Simulation summary

DFT (PBEsol) gives Ca4Ni4Ge3 [Cmcm] (r2SCAN-relaxed structure, a < b < c) a Sharvin conductance per unit area through the (111) plane of 0.489 ×10¹⁵ S/m².
r²SCAN+SOC gives SrPt2As2 [P4/nmm] (r2SCAN structure) a Sharvin conductance per unit area through the (001) plane of 0.199 ×10¹⁵ S/m², a Sharvin conductance per unit area through the (100) plane of 0.499 ×10¹⁵ S/m², a Sharvin conductance per unit area through the (110) plane of 0.497 ×10¹⁵ S/m², a Sharvin conductance per unit area through the (101) plane of 0.469 ×10¹⁵ S/m² and a Sharvin conductance per unit area through the (111) plane of 0.485 ×10¹⁵ S/m².
LAK predicts that TiAl3-type TaPd3 (remark: not checked against measurements) has a Sharvin conductance per unit area through the (001) plane of 0.442 ×10¹⁵ S/m², a Sharvin conductance per unit area through the (100) plane of 0.509 ×10¹⁵ S/m², a Sharvin conductance per unit area through the (110) plane of 0.551 ×10¹⁵ S/m², a Sharvin conductance per unit area through the (101) plane of 0.496 ×10¹⁵ S/m², a Sharvin conductance per unit area through the (111) plane of 0.539 ×10¹⁵ S/m² and a ballistic conductance per area, mean over all planes of 0.504 ×10¹⁵ S/m².
LAK gives Sc5Rh2In4 [Pbam] (r2SCAN structure, axes c < a < b) a Sharvin conductance per unit area through the (001) plane of 0.418 ×10¹⁵ S/m², a Sharvin conductance per unit area through the (100) plane of 0.246 ×10¹⁵ S/m², a Sharvin conductance per unit area through the (010) plane of 0.243 ×10¹⁵ S/m², a Sharvin conductance per unit area through the (110) plane of 0.246 ×10¹⁵ S/m², a Sharvin conductance per unit area through the (101) plane of 0.417 ×10¹⁵ S/m² and a Sharvin conductance per unit area through the (011) plane of 0.418 ×10¹⁵ S/m².
hybrid DFT (HSE06) predicts that B20 PtAl [P213] (remark: not checked against measurements) has a Sharvin conductance per unit area through the (001) plane of 0.195 ×10¹⁵ S/m², a Sharvin conductance per unit area through the (110) plane of 0.189 ×10¹⁵ S/m², a Sharvin conductance per unit area through the (111) plane of 0.195 ×10¹⁵ S/m² and a ballistic conductance per area, mean over all planes of 0.193 ×10¹⁵ S/m².
DFT (PBEsol) gives Nb3Sb [Pm-3n] (r2SCAN lattice parameters and atomic positions) a Sharvin conductance per unit area through the (001) plane of 0.232 ×10¹⁵ S/m², a Sharvin conductance per unit area through the (110) plane of 0.240 ×10¹⁵ S/m² and a Sharvin conductance per unit area through the (111) plane of 0.247 ×10¹⁵ S/m².
r²SCAN+SOC predicts that Ca2Ag7 [Cmcm] (relaxed using the r2SCAN functional, b the shortest axis and c the longest) has a Sharvin conductance per unit area through the (111) plane of 0.433 ×10¹⁵ S/m².
LAK predicts that YRh5 [P6/mmm] (remark: not checked against measurements; the lattice has imaginary phonons at 295 K in one or more functionals) has a Sharvin conductance per unit area through the (0001) plane of 1.15 ×10¹⁵ S/m², a Sharvin conductance per unit area through the (10-10) plane of 0.858 ×10¹⁵ S/m², a Sharvin conductance per unit area through the (11-20) plane of 0.895 ×10¹⁵ S/m², a Sharvin conductance per unit area through the (10-11) plane of 1.11 ×10¹⁵ S/m² and a ballistic conductance per area, mean over all planes of 1.03 ×10¹⁵ S/m².
DFT (PBEsol) predicts that Nb3Al2N [P4132] (r2SCAN structure) has a Sharvin conductance per unit area through the (001) plane of 0.216 ×10¹⁵ S/m², a Sharvin conductance per unit area through the (110) plane of 0.214 ×10¹⁵ S/m² and a Sharvin conductance per unit area through the (111) plane of 0.215 ×10¹⁵ S/m².
DFT (PBEsol) predicts that B1 YTe (r2SCAN lattice parameters and atomic positions) (remark: without dispersion, so weakly bound layers or chains may lie too far apart; the lattice has imaginary phonons at 295 K in one or more functionals) has a Sharvin conductance per unit area through the (001) plane of 0.555 ×10¹⁵ S/m², a Sharvin conductance per unit area through the (110) plane of 0.627 ×10¹⁵ S/m² and a Sharvin conductance per unit area through the (111) plane of 0.658 ×10¹⁵ S/m².
DFT (PBEsol) predicts that BaZn5 [Cmcm] (r2SCAN structure, axes c < b < a) has a Sharvin conductance per unit area through the (111) plane of 0.420 ×10¹⁵ S/m².
r²SCAN+SOC gives Sr2Pd [Pnma] (relaxed using the r2SCAN functional, b the shortest axis and c the longest) a Sharvin conductance per unit area through the (111) plane of 0.170 ×10¹⁵ S/m².